{"formula": "hydroxyl-covered monoclinic HfO2(-111) with OH densities of 2.3 nm⁻² (terminal) and 2.3 nm⁻² (bridging)", "case": "surface Hf atom (bonded to 5 O, and to C of the adsorbate; 1.8 Å below the adsorbate-free surface's top heavy atom) beside intact adsorbed CH2, surface concentration Γ = 0.76 nm⁻²", "xc": "PBEsol ΔSCF on r2SCAN+rVV10 geometries", "remark": "its lab check passed, but had no case like this; its calibration, in a metal, may not carry over; at best metastable, as a reacted form is lower; a bond of the surface opens; less sure for a transition metal in a compound", "binding energy Eb of the hafnium 4f7/2 level with respect to the vacuum level of the surface without adsorbates (calibrated to one measured line) [eV]": 20.75}
{"formula": "aqueous-phase oxidation of GeH(SiH3)(OH)-SiH3 (a model cluster for SiGe) with H2SO5 at the Ge-Si bond", "case": "+3 explicit H2O, [preassociated etchant] = 1 M, one-step oxidation", "xc": "r2SCAN-D4/SMD//B3LYP-D4", "remark": "this method missed its lab check; the change with temperature is unreliable; ωB97M-V's barriers for Ge and SiGe are far above those from measured etch rates", "log10 of the pseudo-first-order Eyring rate constant per bond in s⁻¹ at 80 °C and 1 mol/L preassociated etchant": 3.2, "log10 of the pseudo-first-order Eyring rate constant per bond in s⁻¹ at 130 °C and 1 mol/L preassociated etchant": 3.2}
{"formula": "reaction Ti(CH3)2Cp2(g) + 4 SiH2I2(g) → TiSi(s) + SiI4(g) + 6 C2H4(g) + 2 SiI2(g)", "xc": "ωB97M-V with measured sublimation enthalpies and rev-vdW-DF2's formation energy of the solid", "remark": "this method missed its lab check", "298 K reaction enthalpy [eV]": 3.38}
{"formula": "pristine (111) facet of Ir", "case": "ordered monolayer of the carboxylic acid C13H10O2 (R-COOH → RCOO* + ½ H2, R = biphenyl-4-yl), coverage 3.93 molecules nm⁻², 2 per surface cell", "xc": "rev-vdW-DF2", "mean count of surface attachment bonds [per molecule]": 2, "avg. bond length, adsorbate O to substrate Ir [Å]": 2.11}
{"formula": "wurtzite AlN", "sg": "P63mc", "case": "Hf on Al's site next to Zr on Al's site, charge -1, spin 1/2, about Cs symmetry, nucleus: Al with 4 N at 1.83 to 1.90 Å, 3.22 Å from the atom with the most spin, mean of 2 alike", "xc": "PBEsol on HSE06 geometries", "remark": "the isotropic part lacks core polarization", "²⁷Al Fermi contact coupling A_iso [MHz]": 22.3, "b(²⁷Al) = (A∥ − A_iso)/2 [MHz]": 1.26}
{"formula": "bare zinc-blende ZnS(110)", "case": "O atom (bonded to S and Zn of the surface; O-surface S 1.65 Å, O-surface Zn 1.99 Å) of reacted O3 (split into 3 × O (on S and Zn)), surface concentration Γ = 0.82 nm⁻²", "xc": "r2SCAN ΔSCF on r2SCAN+rVV10 geometries", "remark": "not checked against measurements; other products may be lower", "O 1s core-electron binding energy shift (ΔCEBE) relative to O bound to O in an isolated O3 molecule [eV]": -5.20, "initial-state contribution to the O 1s core-level shift relative to O bonded to O in gas-phase O3 [eV]": -2.20, "final-state part of ΔBE(O 1s) vs. O bonded to O in O3(g) [eV]": -3.00}
{"formula": "amorphous In-Ga-Zn oxide (In:Ga:Zn = 3:1:1)", "case": "Zn atom (bonded to 5 O; 3.93 Å from the defect) at interstitial H (charge -1; as H on metal; nearest metals In at 1.8 Å, In at 2.3 Å, In at 2.7 Å, In at 3.0 Å and Ga at 3.2 Å)", "xc": "r2SCAN", "remark": "such values missed their lab check; a learned potential made the glass; usually not the lowest form at this charge", "⁶⁷Zn quadrupolar coupling constant C_Q [MHz]": -24.5, "EFG asymmetry parameter η": 0.58}
{"formula": "pristine aluminum (111) substrate", "case": "Mo atom (in C6MoO5; bonded to 6 C) of reacted Mo(CO)6 (split into C6MoO5 (on Al) and O (on Al)), surface concentration Γ = 0.91 nm⁻²", "xc": "RPBE ΔSCF on r2SCAN+rVV10 geometries", "remark": "not checked against measurements; other products may be lower; less sure for a transition metal in a compound", "vacuum-referenced Mo 3d5/2 binding-energy shift from Mo bonded to 6 C in gas-phase molybdenum hexacarbonyl (using the adsorbate-free surface's work function) [eV]": -2.76}
{"formula": "wurtzite gallium mononitride", "case": "B_{Ga}-Zn_{Ga} complex, charge state 0, total spin 1/2, approximate point group C1", "xc": "r2SCAN on HSE06 geometries", "total spin population on the B atoms [electrons]": 0.00, "total spin population on the Ga atoms [electrons]": -0.02, "total spin population on the N atoms [electrons]": 1.02, "total spin population on the Zn atoms [electrons]": 0.00}
{"formula": "the aqueous cleavage of the Zr-O bond of ZrF3-OSi(OH)3 (a cluster model of a silicate of Zr) by HF", "case": "3 further explicit waters, etchant at 1 mol/L, a path on which the metal first binds the new group", "xc": "ωB97M-V/SMD//B3LYP-D4", "remark": "this method missed its lab check; includes the metal's uptake of water; the metal may hold too few waters; forms with a further bridge, which can be much lower, were left out", "Gibbs free energy of the reactant complex relative to the separated reactants at 25 °C [kJ mol⁻¹]": -67.0, "ΔG at 25 °C from the separated reactants to the first transition state (Zr–F bond formation with hydrogen transfer) [kJ mol⁻¹]": -36.0, "Gibbs free energy at 25 °C of intermediate Int1 (after the metal binds a new ligand other than water, before bond cleavage) referenced to the infinitely separated reactants [kJ mol⁻¹]": -75.9, "Gibbs free energy of the second transition state (H transfer) relative to the separated reactants at 25 °C [kJ mol⁻¹]": -75.5, "free energy of intermediate 2, with the bond unbroken and a new non-aqua ligand on the metal centre, relative to the isolated reactants at 25 °C [kJ mol⁻¹]": -79.8, "Gibbs free energy of TS3 (Zr-O bond cleavage) relative to the separated reactants at 25 °C [kJ mol⁻¹]": -58.7}
{"formula": "In-Ga-Zn oxide (amorphous, 10:1:1 metal atomic ratio)", "case": "O atom (bonded to 3 In and 1 Zn; 3.51 Å from the defect) at interstitial H (charge -1; as a hydroxyl; nearest metals Ga at 2.7 Å, Zn at 2.7 Å, In at 2.8 Å, In at 3.0 Å and In at 3.2 Å)", "xc": "r2SCAN", "remark": "not checked against measurements; a learned potential made the glass; it may ionize in a larger cell; metals trap two of the electrons, and in HSE06 such forms are almost never as stable as charge +1; includes a lasting rearrangement of the glass; without the cell's charged background, about 0.2 eV higher per unit of positive charge; with the core hole its sign may differ", "initial-state O 1s core-level binding energy shift relative to the O average in the defect-free film [eV]": 0.46, "ΔEB(O 1s, initial state) with respect to the same site in the defect-free cell [eV]": -0.32}
{"formula": "orthorhombic Hf0.5Zr0.5O2 between TiN(111) electrodes with 5.6 more O per nm²", "case": "Hf atom (bonded to 6 O at 2.05 to 2.40 Å and 1 N at 2.09 Å; 2.1 Å from the defect's centre; 2.8 Å into the orthorhombic Hf0.5Zr0.5O2 from the electrode's outer plane that the polarization points towards) at an O vacancy (1.5 Å outside the electrode's outer plane that the polarization points towards) in a stack", "xc": "r2SCAN ΔSCF", "remark": "atoms' shifts narrowly missed their lab check; one small model of the interface; the oxide has a head-to-head domain wall; includes a wider rearrangement of the stack; atoms move off their sites; a final state screened by an electron from the metal, up to 1 eV under the poorly screened one; the oxide's binding energies are probably too high", "Hf 4f XPS binding energy difference (solid vs. Fermi level minus gas-phase HfF4 vs. vacuum level) [eV]": -8.65}
{"formula": "Si-Si bond of Si(OH)-Si at a corner of an H-terminated ten-atom silicon cluster (a (111) surface model), oxidized by H2O2 in the presence of NH3 in water", "case": "stepwise oxidation by 1 molar preassociated etchant with 3 added explicit waters", "xc": "PBE0-D3(BJ)/SMD//B3LYP-D4", "remark": "this method missed its lab check", "Gibbs free energy of the reactant complex relative to the separated reactants at 25 °C [kJ mol⁻¹]": 6.8, "Gibbs energy of activation Δ‡G for TS1 measured from the isolated reactants (formation of the Si-O bond, 25 °C) [kJ mol⁻¹]": 46.0, "ΔG(INT1, adduct) at 25 °C relative to separated reactants [kJ mol⁻¹]": 37.2, "Gibbs free energy change at 25 °C from the separated reactants to the second intermediate, with the bond broken and a new group bonded to the central atom [kJ mol⁻¹]": 66.4, "G_rel of the product complex (25 °C, reference: infinitely separated reactants) [kJ mol⁻¹]": -466.7}
{"formula": "a-In-Ga-O (cation ratio In:Ga = 1:2)", "case": "In atom (bonded to 6 O; to 5 O without the defect; 3.02 Å from the defect) at an O vacancy with two H 3.5 and 4.1 Å away (charge 0; as two H on metals; the missing O was bonded to 1 In and 2 Ga; the metals nearest to the vacant site are Ga at 2.0 Å, In at 2.0 Å, Ga at 2.3 Å, In at 3.0 Å and In at 3.5 Å)", "xc": "HSE06 on r2SCAN geometries", "remark": "such values missed their lab check, which had only other elements; a learned potential made the glass", "nuclear quadrupole interaction constant C_Q(¹¹⁵In) [MHz]": -179}
{"formula": "pristine cobalt (0001) substrate", "case": "Se atom (bonded to 3 Co of the surface) of reacted H2Se (split into Se (on Co) and 2 × H (on Co)), surface concentration Γ = 1.19 nm⁻²", "xc": "r2SCAN on r2SCAN+rVV10 geometries", "remark": "other products may be lower", "Bader atomic charge q(Se) in the electronic ground state [e]": -0.46, "Q_Bader of Se (final state, incl. core-hole charge) [e]": -0.42, "ground-state spin moment on the selenium atom [Bohr magnetons]": 0.11, "spin moment on the selenium atom in the core-hole final state [Bohr magnetons]": 0.07, "adsorbate's uptake of Bader electrons in response to core ionisation (overstates the charge transfer)": 0.95}
{"formula": "bare Cu(111)", "case": "C atom (bonded to H, O and 2 C; C-O 1.42 Å, C-C 1.52 Å) of intact adsorbed Ti(OiPr)4, coverage 0.67 per nm²", "xc": "PBEsol ΔSCF on r2SCAN+rVV10 geometries", "remark": "its lab check passed, but had no case like this; the hole is probably overscreened in this small cell; a charge-transfer final state, so the main line may lie higher", "EB(C 1s) (EF = 0, calibrated to one experimental line) [eV]": 287.88}
{"formula": "amorphous SiO2 with 1.4 free OH per nm²", "case": "one impact of a neutral 35 eV Ar atom, incident along the normal, on a line that passes 0.34 Å from O 0.6 Å below the top and 1.46 Å from Si 1.2 Å below the top, slab at 0 K", "xc": "r2SCAN+rVV10 on r2SCAN geometries", "remark": "not checked against measurements; one trajectory, not a mean; a learned potential made the glass", "net energy change after the Ar impact: relaxed slab with the Ar plus whatever left it at rest, minus pristine slab plus free Ar [eV]": 2.51}
{"formula": "chromium disilicide", "sg": "P6_222", "case": "C40 crystal, stretched in the [10-10] direction, cell otherwise free to relax", "xc": "RPBE", "true tensile stress at 15% strain [GPa]": 22.8, "true tensile stress at 16.2% strain [GPa]": 22.5, "true tensile stress at 17.5% strain [GPa]": 21.8}
{"formula": "boron nitride", "sg": "F-43m", "case": "Mn_{i} defect", "xc": "r2SCAN with HSE06 band edges", "remark": "a lower state may be missing; less sure for a partly filled d or f shell; an unsure finite-size correction; the host's gap may be too narrow", "E(1+/2+) - E_VBM [eV]": 1.08, "E_CBM - E(1+/2+) [eV]": 4.71}
{"formula": "Ga2O3 in non-crystalline form", "case": "reaction Ga-O + NH3 → Ga-NH2 + H-O of one molecule with one Ga-O bond, a single typical 1.88 Å bond between the attacked Ga (bound to 4 O) and the leaving O (bound to 3 Ga, angles to the bond 123° and 136°)", "xc": "transition-state theory on r2SCAN+rVV10", "remark": "not checked against measurements; a learned potential made the glass; other bonds change too; includes the molecule's move from another atom, where it may react more easily; the attacked bond doesn't fully break; no tunnelling or back reaction", "log10 prefactor (s⁻¹, incl. ZPE term, 25 °C)": 15.5, "log10 prefactor (s⁻¹, incl. ZPE term, 400 °C)": 14.3, "log10 prefactor (s⁻¹, incl. ZPE term, 900 °C)": 13.9}
{"formula": "O vacancy with added 2 H near the interface of amorphous HfO2 on amorphous SiO2 (model 2)", "case": "at a depth of 0.3 Å in amorphous HfO2 from interface 1", "xc": "HSE06", "remark": "one site in one model; a metastable level; the passivant doesn't stay bonded at the defect; includes a wider rearrangement of the stack; an unsure charge correction; this method missed its lab check", "Fermi level above the amorphous HfO2 VBM at which charge states +4 and +3 have equal formation energy [eV]": 4.41}
{"formula": "a-Ga-Zn-O (cation ratio Ga:Zn = 1:1)", "case": "O atom (neighbours Ga at 1.81 Å (which has 4 O), Zn at 1.98 Å (4 O), Zn at 2.01 Å (4 O); 3.98 Å from the defect) at interstitial H (charge -1; as H on metal; nearest metals Zn at 1.6 Å, Zn at 2.0 Å, Zn at 3.2 Å, Ga at 3.2 Å and Zn at 3.5 Å)", "xc": "r2SCAN", "remark": "such values missed their lab check; a learned potential made the glass; usually not the lowest form at this charge; the sign means little, as η is near 1", "NQCC C_Q for ¹⁷O [MHz]": -5.49, "EFG asymmetry parameter η": 0.93}
{"formula": "ferroelectric Pca2_1 HfO2(001) film sandwiched between W(110) electrodes under short-circuit conditions", "case": "8 cation planes thick, bcc W strained to fit the film, abrupt single-domain model, polarization counted from cubic fluorite, with 1 O removed for each outermost cation at its top interface, polarized toward the top interface", "xc": "r2SCAN+rVV10", "remark": "not checked against measurements", "out-of-plane electric field in the film (negative when opposite to the polarization) [MV/cm]": -5.4}
{"formula": "diamond cubic Si", "sg": "Fd-3m", "case": "Pt on Si's site next to interstitial Li, charge 0, spin 1/2, about C1 symmetry, nucleus: Si with 1 Pt at 2.35 Å, 3 Si at 2.35 to 2.39 Å and 1 Li at 2.66 Å, 2.35 Å from the atom with the most spin", "xc": "HSE06", "remark": "the ground state is unsure; the isotropic part lacks core polarization", "A_iso(²⁹Si) [MHz]": -70.4, "b(²⁹Si) (A∥ = a + 2b) [MHz]": -14.8}
{"formula": "amorphous In-Ga-Zn oxide (In:Ga:Zn = 2:3:1)", "case": "In atom (bonded to 6 O at 2.10 to 2.47 Å), defect-free, quenched sample 3", "xc": "r2SCAN with semicore states", "remark": "such values missed their lab check, which had only other elements; a learned potential made the glass; the sign means little, as η is near 1", "nuclear quadrupole interaction constant C_Q(¹¹⁵In) [MHz]": 314}
{"formula": "atomic oxygen incorporated interstitially just below the (10-11)-oriented Ru surface", "case": "adsorbate density 4.5 O nm⁻² (3/cell), lowest-energy subsurface position of the weakest-bound atom for depths down to 2.15 Å, remaining adsorbates on the surface", "xc": "rev-vdW-DF2", "O local vibrational mode (LVM) frequency, lowest of three, host frozen [cm^-1]": 483, "O vibrational frequency (second highest of three modes, frozen lattice) [cm^-1]": 572, "largest of the three oxygen vibration frequencies in the rigid-lattice approximation [cm^-1]": 691}
{"formula": "Ga-doped antipolar orthorhombic Pbca ZrO2 with 6.25% Ga on the cation sites and 1.56% charge-compensating O vacancies on the O sites", "case": "lattice-matched to the polar phase's (111) plane under +1% biaxial strain, own minimum-energy orientation, cation disorder from a single Zr30Ga2O63 SQS", "xc": "r2SCAN", "remark": "not checked against measurements", "energy difference from the polar Pca2_1 film, E − E_film(Pca2_1) [meV per formula unit]": 11.6}
{"formula": "elemental rhodium", "sg": "Fm-3m", "case": "solute Si on the (111) surface, unreconstructed stepped (332) slab, type-B close-packed step edge with a triangular microfacet, terraces 12.3 Å across, 8.0 Å of step per Si impurity, with Si on an outermost-layer Rh site at the centre of the terrace taken as zero", "xc": "PBEsol", "remark": "not checked against measurements", "E_site (solute replacing Rh at the step edge) [eV]": -0.42, "site energy for substitution of a top-layer Rh atom at the foot of the step [eV]": 0.32, "site energy of the solute adsorbed at the step, with a bulk reservoir for the extra rhodium atom [eV]": -0.08, "site energy as a terrace adatom (extra Rh atom referenced to the bulk) [eV]": 0.80}
{"formula": "OH adsorbed on Mo(110) precovered with 3.6 PF3 per nm²", "case": "1.12 nm² cell", "xc": "RPBE//rev-vdW-DF2", "remark": "the same calculation in rev-vdW-DF2 missed its lab check on clean surfaces", "reaction energy of formation from gaseous H2O and gaseous H2 [eV]": -1.12, "adsorption energy relative to that on the clean surface (positive = destabilized) [eV]": -0.24}
{"formula": "zinc-blende SiGe", "sg": "F-43m", "case": "Mn on Si's site, an ordered alloy, charge -2, spin 5/2, about Td symmetry, nucleus: Si with 4 Ge at 2.37 to 2.41 Å, 3.94 Å from the atom with the most spin, mean of 12 alike", "xc": "HSE06", "remark": "the isotropic part lacks core polarization", "weakest principal silicon-29 hyperfine coupling [MHz]": -4.14, "²⁹Si principal hyperfine coupling constant (intermediate in magnitude) [MHz]": -4.25, "largest-magnitude principal value of the ²⁹Si hyperfine tensor [MHz]": -5.30}
{"formula": "interstitial C defect in the near-interface region of a SiO2/4H-SiC(1-100) stack", "case": "1.2 Å into the amorphous SiO2 from interface 2, bonded to 1 C + 3 Si at charge +2, bonded to 4 Si at charge -2, Fermi level at the VBM of 4H-SiC, against graphite", "xc": "HSE06", "remark": "one site in one model; includes a wider rearrangement of the stack; the defect moves or rebonds away from this site; not converged with the cell's size; not checked against measurements", "formation energy of the defect with charge q = 0 [eV]": 2.61}
{"formula": "diamond(111) fully terminated by H, one per top-layer C atom", "case": "etch step (*C)3CH + Br(g) → (*C)3C• + HBr(g) (Br• taking H), surface area of 0.88 nm² per cell", "xc": "HSE06-D3(BJ)//r2SCAN+rVV10 with a CCSD(T) cluster correction", "remark": "not checked against measurements; without the halogen atom's spin-orbit coupling", "overall reaction energy, separated reactants to separated products [eV]": 0.66}